First-principles data

HSE12s run on orthorhombic PdNbSi (Pnma, No. 62), (010) slab, thickness t = 3.7 Å finished: computed bandgap = 0.0 eV
HSE run on rhombohedral ordered Hg₀.₇₅Zn₀.₂₅Te (R3m, No. 160), (11-20) slab, thickness t = 4.5 Å finished: computed bandgap = 2.2 eV
HSE run on monoclinic In₂AuBa₈ (C2/m, No. 12), (001) slab, thickness t = 22.7 Å finished: computed bandgap = 0.0 eV
HSE run on orthorhombic Fr₂Se₃ (Cmc2₁, No. 36), (110) slab, thickness t = 6.5 Å finished: computed bandgap = 2.4 eV
r2SCAN+D3(BJ) run on TaS5 (P21/m), sheet, 1 layer finished: computed bandgap = 0.0 eV
GGA-PBEsol run on rhombohedral Ti₂CSb (R-3m, No. 166), (11-20) slab, thickness t = 4.8 Å finished: computed bandgap = 0.0 eV
HSE run on monoclinic Mn₂V₆Ti (C2/m, No. 12) finished: computed bandgap = 0.0 eV
HISS run on La2CoPtGe4 (Amm2), (010) surface, 10.7 Å film finished: computed bandgap = 0.0 eV